Simulation summary

1. KAlSe2 [C2, no. 5]: DFT-LDA calculated energy band gap 2.43 eV
2. ordered AgSn0.5Ge0.5Cl3 [R3, no. 146]: B3PW91 calculated energy band gap 4.77 eV